a single Cu adatom on one layer of pseudomorphic Pd on Cu(100) / PBEsol (remark: not checked against measurements; the adatom is partly embedded, or the surface buckles under it; the added element's arrangement is assumed) / hopping diffusion barrier in the easiest direction: 0.640 eV